DFT results

KTaO3 (Pm-3m)
functional: r²SCAN
remark: doubtful
harmonic mean of the directional hole effective masses: 1.471 m₀

YScTa2Ir4Sb4 (P2_1), 2 + 2 superlattice
functional: HLE17
remark: doubtful: the result may have an error that comes from the set-up or the analysis
harmonic mean of the directional hole effective masses: 0.491 m₀

scandium orthoniobate (P2_12_12)
functional: PBEsol
harmonic mean of the directional hole effective masses: 1.641 m₀
Hill shear modulus: 77.31 GPa
Hill Young's modulus EH: 203.4 GPa
highest Gamma-point phonon wavenumber of the calculated cell: 803.7 1/cm
νH: 0.315
polycrystalline longitudinal sound velocity: 7.705 km/s

RhBiS (P2_13)
functional: PBEsol
harmonic mean of the directional hole effective masses: 0.370 m₀

LiLa2AuO2Te2 (P-4m2)
functional: r²SCAN
harmonic mean of the directional hole effective masses: 0.432 m₀

zinc metasilicate (R3c)
functional: r²SCAN
harmonic mean of the directional hole effective masses: 1.988 m₀
median photon energy of the optical transitions: 12.71 eV

Mg3Cd3SeSTe4 (Cm), 1 + 1 superlattice
functional: PBEsol
harmonic mean of the directional hole effective masses: 0.287 m₀

SrLaCuSTe2 (Cmcm)
functional: r²SCAN
harmonic mean of the directional hole effective masses: 0.647 m₀

CsNaZn2As2 (P4mm)
functional: mTASK
harmonic mean of the directional hole effective masses: 0.482 m₀

Ga2VPO8 (P-4), 1 + 1 superlattice
functional: r²SCAN
remark: doubtful
harmonic mean of the directional hole effective masses: 8.641 m₀

ScGaNb2O8 (P2), 1 + 1 superlattice
functional: LDA
remark: doubtful
harmonic mean of the directional hole effective masses: 2.173 m₀

Cd3Hg3S4Se2 (P1), 1 + 1 superlattice
functional: TASK
harmonic mean of the directional hole effective masses: 0.257 m₀
median photon energy of the optical transitions: 5.220 eV

Cd4MgHgSe4Te2 (Pmm2), 1 + 1 superlattice
functional: PBEsol
remark: doubtful: the gap is so narrow that the bands may be inverted
harmonic mean of the directional hole effective masses: 0.139 m₀

Ga2AlInPAs3 (Pm), 1 + 1 superlattice
functional: r²SCAN
remark: doubtful
harmonic mean of the directional hole effective masses: 0.184 m₀

Li2MnCl4 (Cmmm)
functional: r²SCAN
remark: doubtful
harmonic mean of the directional hole effective masses: 2.036 m₀

delafossite CuGaO2 (R-3m)
functional: PBEsol
remark: doubtful
harmonic mean of the directional hole effective masses: 1.562 m₀

SrLiCuO2 (Imma), 1 + 1 superlattice
functional: r²SCAN
harmonic mean of the directional hole effective masses: 0.855 m₀

Cs3Rb3TeSe5 (P31m), 1 + 1 superlattice
functional: rMGGAC
remark: doubtful
harmonic mean of the directional hole effective masses: 2.270 m₀

Ca2MgBeSb2H2 (P3m1), 1 + 1 superlattice
functional: TM
harmonic mean of the directional hole effective masses: 0.336 m₀

SrCaAg2AsP (P-3m1), 2 + 2 superlattice
functional: HSE06
harmonic mean of the directional hole effective masses: 0.094 m₀

cadmium silicon diphosphide chalcopyrite
functional: mBJ
harmonic mean of the directional hole effective masses: 0.406 m₀
measured: hole mass 0.7 m_e (chalcopyrite)

MgP2 (I4_122)
functional: PBEsol
harmonic mean of the directional hole effective masses: 0.304 m₀
Hill shear modulus: 20.75 GPa
Hill Young's modulus EH: 54.45 GPa
second-order elastic constant C11: 55.64 GPa
second-order elastic constant C12: 43.31 GPa
second-order elastic constant C13: 35.90 GPa

NaLiLaBiSe4 (Pm), 2 + 2 superlattice
functional: r²SCAN
harmonic mean of the directional hole effective masses: 0.434 m₀

Cu2C2N2SeS (Pm), 1 + 1 superlattice
functional: r²SCAN
harmonic mean of the directional hole effective masses: 0.613 m₀

Cu2AlGaO4 (P-3m1), 1 + 1 superlattice
functional: PBEsol
remark: doubtful: two programs disagree under PBEsol
harmonic mean of the directional hole effective masses: 2.877 m₀

wurtzite magnesium sulphide
functional: r²SCAN
harmonic mean of the directional hole effective masses: 0.753 m₀
Hill shear modulus: 20.92 GPa
Hill Young's modulus EH: 56.21 GPa
second-order elastic constant C11: 90.55 GPa
second-order elastic constant C12: 49.81 GPa
second-order elastic constant C13: 42.65 GPa

magnesium metastannate (Cmcm)
functional: PBEsol
remark: doubtful
harmonic mean of the directional hole effective masses: 2.146 m₀

Lu2H2ClI3 (P3m1)
functional: rVV10
harmonic mean of the directional hole effective masses: 1.159 m₀
Hill shear modulus: 17.05 GPa
Hill Young's modulus EH: 43.26 GPa
second-order elastic constant C11: 92.01 GPa
second-order elastic constant C12: 26.80 GPa
second-order elastic constant C13: 9.59 GPa

Re2AlGaSi2 (P2_1/m), 2 + 2 superlattice
functional: r2SCAN-L
remark: doubtful
harmonic mean of the directional hole effective masses: 0.255 m₀

Ga2Se2Te (I4_1md)
functional: LDA
remark: doubtful
harmonic mean of the directional hole effective masses: 0.411 m₀

In3GaTe2S2 (Pm)
functional: MS0
harmonic mean of the directional hole effective masses: 0.705 m₀

CeSnO4 (P4/mmm), 1 + 1 superlattice
functional: PBEsol
remark: doubtful
harmonic mean of the directional hole effective masses: 1.377 m₀